Computed values

r2SCAN meta-GGA predicts that the (11-1) surface of ScTa(PO4)2(SO4) in Cc (remark: may be polar) has a surface energy of 0.9 J/m2.